DFT results

With BEEF-vdW, we obtain for Zn4SnPbTe8 (Amm2, No. 38) a density of states N(E) averaged over approximately E_F ± 0.4 eV of 0.221 states/eV per atom.
With r2SCAN+SOC, we obtain for a neutral Al-on-Zn antisite (site 2 of 3) in Ba2Zn4AlSn3 (P-4m2) (30-atom cell) a density of states N(E) averaged over approximately E_F ± 0.4 eV of 0.262 states/eV per atom.
With r²SCAN, we obtain for In3Au3PdSn2 (P3m1) a density of states N(E) averaged over approximately E_F ± 0.4 eV of 0.333 states/eV per atom.
With GGA-PBEsol, we obtain for Mn substituting for Nb in D022 NbAl3 (I4/mmm) (1 in 9) a density of states N(E) averaged over approximately E_F ± 0.4 eV of 0.190 states/eV per atom, a spin polarization near the Fermi level of 7.69 %, a net spin magnetization integrated over the cell of 1.827 μ_B and a maximum local spin moment of 2.102 μ_B.
Calculations on neutral titanium on the zirconium site (Ti_Zr) in ZrTiN2 (I4_1/amd, No. 141) (32-atom cell) with GGA-PBEsol yield a density of states N(E) averaged over approximately E_F ± 0.4 eV of 0.422 states/eV per atom.
Calculations on EuMgAl3 (F222, No. 22) with HSE yield a density of states N(E) averaged over approximately E_F ± 0.4 eV of 0.238 states/eV per atom, a spin polarization near the Fermi level of 4.34 % and a maximum local spin moment of 6.995 μ_B.
With MS2, we obtain for neutral magnesium on the indium site (Mg_In) in Mg7In2 (P-31m, No. 162) (27-atom cell) a density of states N(E) averaged over approximately E_F ± 0.4 eV of 0.389 states/eV per atom.
With r²SCAN, we obtain for neutral yttrium on the bismuth site (Y_Bi) in YGeBi (Cmcm, No. 63) (30-atom cell) a density of states N(E) averaged over approximately E_F ± 0.4 eV of 0.386 states/eV per atom.
Calculations on Pd8AuSn2 (Immm, No. 71) with DFT-LDA yield a density of states N(E) averaged over approximately E_F ± 0.4 eV of 0.455 states/eV per atom.
With GAM, we obtain for NbIr3AlSi (I4/mmm, No. 139) a density of states N(E) averaged over approximately E_F ± 0.4 eV of 0.373 states/eV per atom and a mixing energy relative to NbIr3Al2 and NbIr3Si2 in the P4/mmm structure of -25.89 meV atom⁻¹.
With optPBE-vdW, we obtain for a neutral vacancy on the hafnium sublattice (V_Hf) (11-fold site) in Hf2Ge (P-62m, No. 189) (27-atom cell) a density of states N(E) averaged over approximately E_F ± 0.4 eV of 0.695 states/eV per atom.
With HSE, we obtain for PdPtSi (P4/nmm, No. 129) a density of states N(E) averaged over approximately E_F ± 0.4 eV of 0.157 states/eV per atom.
Calculations on iridium-site lutetium (Lu_Ir) in A15 Nb3Ir (6.25% Lu) with GGA-PBEsol yield a density of states N(E) averaged over approximately E_F ± 0.4 eV of 0.762 states/eV per atom.
With GGA-PBEsol, we obtain for La substituting for W (12-fold site) in W (Pm-3n) (12.5% La) a density of states N(E) averaged over approximately E_F ± 0.4 eV of 0.954 states/eV per atom.
Calculations on Pd substituting for Cu (next to 3 Co, 6 Cu and 3 Ru) in Ru3Co7Cu4 (P3m1) (8.33% Pd) with r²SCAN yield a density of states N(E) averaged over approximately E_F ± 0.4 eV of 0.791 states/eV per atom, a spin polarization near the Fermi level of -32.26 %, a net spin magnetization integrated over the cell of 39.69 μ_B and a maximum local spin moment of 1.962 μ_B.
Calculations on magnesium-site tin (Sn_Mg) (4-fold site) in Ba2Mg3In4Al (C222, No. 21) (1 in 9) with TM yield a density of states N(E) averaged over approximately E_F ± 0.4 eV of 0.428 states/eV per atom.
With BLYP, we obtain for La5TlSe3S (Cm) a density of states N(E) averaged over approximately E_F ± 0.4 eV of 0.554 states/eV per atom.
Calculations on Sc6HfTi3N8 (Cm, No. 8) with GGA-PBEsol yield a density of states N(E) averaged over approximately E_F ± 0.4 eV of 0.373 states/eV per atom and a mixing energy relative to Sc3Hf2N4 and Sc3Ti2N4 in the R-3m structure of 5.601 meV atom⁻¹.
Calculations on a neutral vacancy on the indium sublattice (V_In) in Ca3PdIn3Ge2 (P31m, No. 157) (27-atom cell) with DFT-LDA yield a density of states N(E) averaged over approximately E_F ± 0.4 eV of 0.430 states/eV per atom.
Calculations on a neutral vacancy on the boron sublattice (V_B) (site 2 of 3) in Ta3W3B4 (C2, No. 5) (30-atom cell) with r2SCAN+rVV10 yield a density of states N(E) averaged over approximately E_F ± 0.4 eV of 0.281 states/eV per atom.
Calculations on In substituting for Ga (next to 2 Ga and 1 Zn) in Y3Zn2Ga4 (C2/m) (1 in 12) with r²SCAN yield a density of states N(E) averaged over approximately E_F ± 0.4 eV of 0.426 states/eV per atom.
Calculations on Ca2IrCuN (P4/mmm, No. 123) with GGA-PBEsol yield a density of states N(E) averaged over approximately E_F ± 0.4 eV of 0.362 states/eV per atom.
With HSEsol, we obtain for Bi substituting for Ta in CuAl2-type Ta2Ni (I4/mcm) (1 in 16) a density of states N(E) averaged over approximately E_F ± 0.4 eV of 0.605 states/eV per atom.
With r2SCAN+SOC, we obtain for SrAgSi (P6_3/mmc, No. 194) a density of states N(E) averaged over approximately E_F ± 0.4 eV of 0.679 states/eV per atom.
With DFT-LDA, we obtain for Sn substituting for Sb (site 2 of 2) in Sc5Sb4Bi (Immm) (12.5% Sn) a density of states N(E) averaged over approximately E_F ± 0.4 eV of 0.282 states/eV per atom.
With optB88-vdW, we obtain for half-Heusler MgNiSb a density of states N(E) averaged over approximately E_F ± 0.4 eV of 0.493 states/eV per atom.
With MS2, we obtain for aluminum-site indium (In_Al) in HfTi2Al4 (I4/mmm, No. 139) (1 in 16) a density of states N(E) averaged over approximately E_F ± 0.4 eV of 0.704 states/eV per atom.
Calculations on neutral nickel on the cobalt site (Ni_Co) (next to 5 Si and 3 Ti) in TiCo2NiSi5 (P3m1, No. 156) (36-atom cell) with GGA-PBEsol yield a density of states N(E) averaged over approximately E_F ± 0.4 eV of 0.380 states/eV per atom.
With r2SCAN-L, we obtain for a neutral Zr vacancy (4-fold site) in Zr4GaC2 (Cmcm) (42-atom cell) a density of states N(E) averaged over approximately E_F ± 0.4 eV of 0.519 states/eV per atom.
Calculations on Ca4Pd2N (I4/mmm, No. 139) with AM05 yield a density of states N(E) averaged over approximately E_F ± 0.4 eV of 0.436 states/eV per atom.
Calculations on a neutral Nb vacancy in TaNb2Mo2Si10 (Fmmm) (45-atom cell) with GGA-PBEsol yield a density of states N(E) averaged over approximately E_F ± 0.4 eV of 0.346 states/eV per atom.
With HSE, we obtain for Hf substituting for Nb in TaNb (Fd-3m) (1 in 16) a density of states N(E) averaged over approximately E_F ± 0.4 eV of 1.155 states/eV per atom.